monoclinic WAlO4 (space group #12), applied [100]–[010] shear of +3% by PET-MAD-S 1.6+D3(BJ) (machine-learned potential) -> energy relative to the unstrained cell 4.207 meV/atom, shear stress 4.619 GPa